Mg₂GeSiO₆ (R3, No. 146), aluminum at the silicon position, 1/4 substitution / PBE / lattice constant a 4.924 Å / lattice constant c 13.83 Å / mean distance from the doped site to its 6 nearest neighbours 1.926 Å / change in volume per atom 1.191 %
ZnGeAs₂ (R3m, No. 160), neutral lithium in an interstitial position, pure-element reservoirs, 28-atom supercell / revPBE+D3(BJ) (remark: doubtful: it includes the strain energy of another functional's geometry) / formation energy -1.0 eV
GeSiN₂O (Cm, No. 8), aluminum at the silicon position, 1/6 substitution / PBE / net spin moment of the cell 0.998 μB / largest spin moment on one atom 0.158 μB
Ga₂SiO₅ (Pnma, No. 62), neutral silicon interstitial, pure-element reservoirs, 32-atom supercell / PBE / formation energy 4.2 eV
ZrSi₂ (001) surface (Fddd, No. 70), thickness t = 11.2 Å / RPBE / computed band gap 0.0 eV; vs experiment: bulk ZrSi2 (phase not stated): band gap = 0 eV (metallic, no gap)
MnAu₂ (001) surface (I4/mmm, No. 139), thickness t = 12.9 Å / PBEsol / net magnetic moment 1.4 μB/atom
cubic ZnSe (110) surface, thickness t = 9.8 Å / revPBE / computed band gap 2.1 eV; vs experiment: bulk ZnSe (zincblende, F-43m): band gap = 2.82 eV (0 K)
Ti2Nb2C3N (I4/mmm) / PET-OMat-S (machine-learned potential) / volume 11 Å³/atom
Ga₄TeSeS₂, nanosheet / r2SCAN / electron affinity 3.7 eV
cerussite (PbCO₃) (Pnma, No. 62) / HSE06@PBE / computed band gap 4.5 eV; vs experiment: band gap = 4.4 eV
HP3-SiS₂ (110) surface, thickness t = 12.0 Å / r2SCAN / electron affinity 4.3 eV
Ge4Si (P-1), neutral Si-on-Ge antisite (site 4 of 4), 30-atom cell / B3LYP / computed widest gap near the Fermi level 1.403 eV / computed gap between filled and empty levels 1.403 eV; vs experiment: undoped Ge0.8Si0.2 (alloy, Fd-3m): band gap = 0.86 eV (single crystal)